According to r²SCAN, a Zn atom (bonded to 4 O; 3.38 Å from the defect) at an O vacancy holding one H (charge +1; as H on metal; the missing O was bonded to 2 In and 1 Zn; nearest metals In at 2.1 Å, In at 2.1 Å, Zn at 2.7 Å, Zn at 3.6 Å and Zn at 3.6 Å) in a-InGaZnO4 at a low density of 5.53 g/cm³ (remark: such values missed their lab check; a learned potential made the glass) has a QCC C_Q for Zn-67 of -20.1 MHz and an EFG asymmetry parameter η of 0.39.